- As2Se3 [C2/m], point defect Ta_{i}: hybrid DFT (HSE06) (remark: a lower state may be missing; a further charge may be stable; this method missed its lab check) lowest stable defect charge state -1 e
- alpha-quartz SiO2, F_{i}-Ge_{Si}, charge 0, spin 1/2, about C1 symmetry, nucleus: Si with 4 O at 1.60 to 1.63 Å, 2.93 Å from the atom with the most spin: DD-PBE0 on HSE06 geometries (remark: HSE06, which gave the structure, may spread the hole too far) N↑ − N↓ in the atom's Voronoi cell -0.001 electrons
- Ni2 cluster adsorbed on Si(111) with 1 ML H (H to top Si atom ratio of 1:1), lowest-energy isomer located, incl. any surface reaction: DFT (PBEsol) (remark: the same calculation in r2SCAN+rVV10 missed its lab check; it reacts with the surface, and a lower structure may well be missing) excess energy per atom relative to the bulk metal 0.72 eV, average energy per atom needed to remove all atoms of the cluster from the surface to vacuum as free atoms 4.74 eV
- solid Cu(C11H19O2)(C8H18Si2) (C11H19O2 has SMILES CC(C)CC(=O)C=C([O-])C(C)(C)C, C8H18Si2 has SMILES C[Si](C)(C)C#C[Si](C)(C)C), 4 formula units per primitive cell of the P21/c molecular crystal: rev-vdW-DF2 average Cu–O bond length 1.936 Å, average Cu–C bond length 1.968 Å, nearest O–H distance between neighboring molecules 2.45 Å, nearest C–H distance between neighboring molecules 2.76 Å, shortest nonbonded H...H distance between molecules 2.25 Å, nearest Cu–C distance between neighboring molecules 3.37 Å
- Cu in place of one Sc atom 4.8 Å below the Sc-terminated ScSi(010) surface, axes c < a < b, Cu relaxes off the site: rev-vdW-DF2 (remark: run without spin, though it may be magnetic) vertical position of Cu above the clean surface's outermost atoms -4.43 Å, Cu displacement from the ideal lattice site 0.82 Å, distance from the copper atom to its nearest silicon neighbor 2.42 Å, distance from the copper atom to its nearest scandium neighbor 2.94 Å, Cu Bader charge -0.23 e, maximal displacement magnitude among host atoms 0.11 Å
- an adatom of F on free-standing monolayer 1T-SnS2: rev-vdW-DF2 (remark: the same atoms are lower as another defect; one charge is never the lowest in HSE06 (negative U); such values missed their lab check) (0/1+) thermodynamic transition level above the valence band edge 0.86 eV, (0/1+) thermodynamic transition level below the conduction band edge 0.62 eV, CTL (+1/0) w.r.t. vacuum -6.08 eV, (1-/0) thermodynamic transition level above the valence band edge 0.90 eV, (1-/0) thermodynamic transition level below the conduction band edge 0.59 eV, CTL (0/-1) w.r.t. vacuum -6.05 eV
- bare ruthenium(0001), reaction [C6H17N2Si]* + Ta(NMe2)5 → NMe2* + [C6H17N2Si]Ta(NMe2)4* (Ta(NMe2)5 = pentakis(dimethylamido)tantalum) at a full inhibitor layer of bis(dimethylamino)dimethylsilane (bound by SiMe2(NMe2)2 → SiC6H17N2* + ½ H2; 1.9 per nm²), less one molecule per cell,, lateral cell area 1.57 nm², under 10 Pa of gas: transition-state theory on optB88-vdW//r2SCAN+rVV10 (remark: not checked against measurements; a structure isn't fully relaxed; from a constrained structure, not a true saddle; the final products' energy is unknown; with estimated vibrations) log10 of the net rate per site in s⁻¹ at 150 °C, for this reaction in the absence of competing ones -27.5, log10 of the net rate per site in s⁻¹ at 250 °C, for this reaction in the absence of competing ones -23.3, log10 of the net rate per site in s⁻¹ at 350 °C, for this reaction in the absence of competing ones -20.6
- Al ad-cluster of 5 atoms on Co(0001), unreacted on the surface: RPBE (remark: the same calculation in r2SCAN+rVV10 missed its lab check; a larger cell may hold a lower, longer shape) energy of the heaped or upright form less the flat-lying form 0.69 eV
- [Ru(C4H5NO4)(H2O)3]⁺ in aqueous solution, octahedral, doublet, ligand bound by 1 amine N and 2 carboxyl O; ligand, in any protonation state: L-aspartate: ωB97M-V/SMD//B3LYP-D4 with no outer waters HOMO energy -9.707 eV, energy of the lowest unoccupied molecular orbital (which may be diffuse) -1.086 eV, ΔG_solv (implicit solvent) -465.3 kJ/mol, μ (center-of-mass origin) 20.54 D
- clean anatase TiO2(101), surface Ti atom (bonded to 5 O, and to O of the adsorbate; 0.7 Å below the adsorbate-free surface's top heavy atom) beside intact adsorbed MeOH, 0.86 nm⁻² coverage: r2SCAN on r2SCAN+rVV10 geometries Bader atomic charge q(Ti) in the electronic ground state 2.31 e, QTAIM charge of Ti in the presence of the core hole, including the hole's charge 2.11 e
- InP (indium phosphide), point defect V_{In}, lowest formation energy configuration for each q: DD-r2SCAN charge-state -3 relaxation volume, Fermi level pinned to the valence band edge -19.1 Å^3, defect relaxation volume in charge state -3 at E_F = E_CBM -61.3 Å^3, dΔE_f/dε for (001) in-plane biaxial strain (positive in tension), q = -3, ε_F = 0 at the VBM 77 meV/%, slope of defect formation energy vs. tensile strain, uniaxial stress along [110], charge -3, Fermi level at the valence band edge 38 meV/%
- aqueous cleavage of the Sn-O bond of Sn(OH)3-OGa(OH)2(H2O) (a cluster model of an oxide of In, Ga, Zn or Sn, such as IGZO or ITO) by HF with H3O⁺, with 3 extra waters treated explicitly, 1 mol L⁻¹ preassembled etchant, metal first coordinates the incoming group: r2SCAN-D4/SMD//B3LYP-D4 (remark: this method missed its lab check; the change with temperature is unreliable; the metal has fewer neighbors than in many solids, so may react far more easily than its film; the metal may hold too few waters; ωB97M-V's barriers on metals are below measured ones; forms with a further bridge, which can be much lower, were left out) base-10 logarithm of the per-bond Eyring rate in s⁻¹ at 80 °C and a pre-associated etchant concentration of 1 mol L⁻¹ 5.0
- IrSi (iridium silicide) [Pnma], point defect N_{i}, p(N2) = 1 bar, compound formation neglected: DFT (r2SCAN) (remark: not checked against measurements) log₁₀ solubility of N (N/host atomic ratio) at 100 °C -28.9, log₁₀ solubility of N (N/host atomic ratio) at 400 °C -18.2, log₁₀ solubility of N (N/host atomic ratio) at 800 °C -13.3
- H_O (one H on an O site) in amorphous In-Ga-Zn oxide with In:Ga:Zn = 1:3:6, total charge -1, r(H–Zn)₁ = 1.65 Å, r(H–Zn)₂ = 1.66 Å, r(H···O) = 2.59 Å to the nearest O: DFT (r2SCAN) (remark: a learned potential made the glass; this method's wavenumbers just missed their lab check) maximum harmonic vibrational wavenumber of H 1759 1/cm, Bader charge on H -0.46 e
- the aqueous cleavage of the Si-N bond of Si(OSiH3)2(NH2)-NHSiH3 (a cluster model of silicon oxynitride) by HF, 3 further explicit waters, etchant at 1 mol/L, associative path: LC-ωPBE-D3(BJ)/SMD//B3LYP-D4 (remark: this method missed its lab check) Int3 adduct free energy vs. free reactants (25 °C) -42.8 kJ/mol, fourth transition-state free energy with respect to infinitely separated reactants (silicon–nitrogen bond cleavage, 25 °C) -22.2 kJ/mol, product-complex free energy at 25 °C, referenced to the free reactants -61.7 kJ/mol
- the reaction Al(CH3CH(CH2)CH3)3F* → Al(CH3CH(CH2)CH3)2F* + CH3CH(CH2)CH3* on Al-terminated γ-TiAl(110): rev-vdW-DF2 (remark: this method missed its lab check) barrier height from the adsorbed reactant to the transition state 0.73 eV
- reaction TiCp(NH)* → Ti(NH)* + (Cp)* on N/Ti-terminated TiN(100): harmonic transition-state theory on r2SCAN+rVV10//rev-vdW-DF2 (remark: the same calculation in rev-vdW-DF2 missed its lab check on barriers; may include the slab's own magnetism) log10(k_f/s⁻¹) at 200 °C -8.2, log10(k_f/s⁻¹) at 300 °C -4.4, log10(k_f/s⁻¹) at 400 °C -1.7, log10 of the reverse reaction rate per site in s⁻¹ at unit coverages and 300 °C 12.6
- GaN (gallium nitride), point defect Al_{Ga}, charge state 0, orientational average: r2SCAN + T-matrix and Boltzmann transport (remark: this method missed its lab check) defect concentration for a 10% reduction in lattice thermal conductivity at 300 K 1.9e+19 per cm³, defect concentration for a 50% reduction in lattice thermal conductivity at 300 K 4.5e+20 per cm³
- bare molybdenum(110), (dimethylamino)trimethylsilane adsorbed, lateral cell area 1.12 nm², under 10 Pa of gas: transition-state theory on r2SCAN+rVV10 log10 θ_mol,eq (fractional, non-reactive) at 250 °C -1.8
- OH-terminated amorphous Al2O3 (7.2 OH nm⁻²), isopropoxodimethylaluminium adsorbed on a full inhibitor layer of acetylacetone (enol) (bound by Hacac + OH* → C5H7O2* + H2O; 3.6 per nm²), less one molecule per cell,, 1.11 nm² surface unit cell: rev-vdW-DF2//r2SCAN+rVV10 (remark: not checked against measurements; a better pose may have been missed; one patch of a glass that a learned potential made; the slab has a lower form) molecular adsorption energy (negative if bound) -1.09 eV
- pair of neutral N and Ru atoms in vacuum, ΔE = E_pair − ΣE_atom, lowest electronic state identified: scalar-relativistic PBE0 (remark: not checked against measurements) interaction energy at a separation of 0.45 Å 846.1 eV, interaction energy at a separation of 0.5 Å 628.1 eV, interaction energy at a separation of 0.6 Å 351.2 eV, interaction energy at a separation of 0.7 Å 191.1 eV, interaction energy at a separation of 0.8 Å 102.2 eV, interaction energy at a separation of 0.9 Å 53.71 eV
- amorphous In-Ga-Zn oxide (In:Ga:Zn = 1:2:1), Ga atom (bonded to 4 O at 1.81 to 1.91 Å), defect-free, quenched sample 1: r2SCAN with semicore states (remark: such values missed their lab check; a learned potential made the glass) C_Q(⁷¹Ga) 32.3 MHz
- oxygen vacancy near the interface between amorphous Al2O3 and ZnO(11-20), 3.8 Å into the ZnO from interface 1, total charge +1, reaction: H in the O vacancy → the vacancy + H on a nearby anion: HISS (remark: one path at one site in one model; not checked against measurements) E_a (forward) 2.32 eV
- gas-phase pre-insertion complex of MoOCl4 and SiF2 leading to MoO(SiClF2)Cl3, spin singlet: PW6B95-D3(BJ)//ωB97X-D3(BJ) (remark: not checked against measurements) enthalpy change from the free reactants at 298 K -34.4 kJ/mol
- beta-Ga2O3 [C2/m], Tc on Ga's site, in its lowest form at each charge: DFT (r2SCAN) (remark: the supercell may bias an open shell's anisotropy; not checked against measurements) dΔE_f/dε for (001) in-plane biaxial strain (positive in tension), q = +1, ε_F = 0 at the VBM -57 meV/%, slope of defect formation energy vs. tensile strain, uniaxial stress along [100], charge +1, Fermi level at the valence band edge -3 meV/%
- amorphous In-Ga-Zn oxide (In:Ga:Zn = 3:1:2), In atom (bonded to 5 O and 1 H; to 6 O without the defect; 1.88 Å from the defect) at interstitial H (charge -1; as H on metal; nearest metals Zn at 1.8 Å, In at 1.9 Å, Zn at 2.5 Å, In at 2.7 Å and Ga at 3.3 Å): DFT (r2SCAN) (remark: such values missed their lab check, which had only other elements; a learned potential made the glass; usually not the lowest form at this charge; includes a lasting rearrangement of the glass) quadrupole coupling constant C_Q of ¹¹⁵In 152 MHz, EFG asymmetry parameter η 0.70
- Si2N2O [Cmc21], V_{Si}-V_{O}, charge 0, spin 1, about C1 symmetry, nucleus: Si with 1 O at 1.64 Å and 3 N at 1.71 to 1.74 Å, 4.55 Å from the atom with the most spin: hybrid DFT (HSE06) (remark: the ground state is unsure; the isotropic part lacks core polarization) smallest-magnitude principal value of the ²⁹Si hyperfine tensor 7.31 MHz, median-magnitude eigenvalue of A(²⁹Si) 9.98 MHz, ²⁹Si principal hyperfine coupling constant of largest magnitude 10.5 MHz
- non-crystalline HfSiO4, reaction Hf-O + H2 → Hf-H + H-O of one molecule with one Hf-O bond, at the bond with the lowest-energy activated complex found: r2SCAN+rVV10 (remark: barely checked against measurements; a learned potential made the glass; probably about 0.2 eV too low, to judge by coupled cluster on molecules; the search is unsure in glasses with a metal; the attacked bond doesn't fully break) energy barrier relative to the most stable pre-reaction complex at the bond 1.01 eV
- 4H-SiC, point defect Sr_{C}, Wyckoff 2a site, 4-fold coordinated by Si, mean neighbour distance 1.89 Å: r2SCAN with HSE06 band edges (remark: a charge may not be stable) most positive thermodynamically stable charge state 5 e
- Rh(CH2CHCH2)2_ad → Rh(CH2CHCH2)(CH2CHCH)_ad + H_ad on RhSi(011) (MnP-type, Si-terminated, axes b < a < c): r2SCAN+rVV10//rev-vdW-DF2 (remark: this method puts whole depositions too far uphill) surface reaction energy ΔE, each adsorbate in its own cell -0.11 eV
- ZnO [P63mc], In on Zn's site at the I2 stacking fault on (0001), charge +1: DFT (r2SCAN) (remark: not checked against measurements) dopant segregation energy at the site closest to the fault plane, taken from the side of the polar fault with the lower dopant energy, negative values meaning segregation is favored 0.117 eV, minimum segregation energy over sites near the planar fault, for the side of the polar fault on which the defect has the lower energy, negative if bound to the fault 0.001 eV
- aluminum atom replacing hafnium in a free-standing 1T-HfS2 monolayer: r2SCAN+rVV10 (remark: depends on the cell's size; a carrier spreads over the cell; a lower bound, as the guest's own compounds aren't counted; not checked against measurements) formation energy of the neutral defect under Hf-rich conditions, with μ_Al referenced to fcc Al 3.55 eV, formation energy of the neutral defect under S-rich conditions, with μ_Al referenced to fcc Al -1.66 eV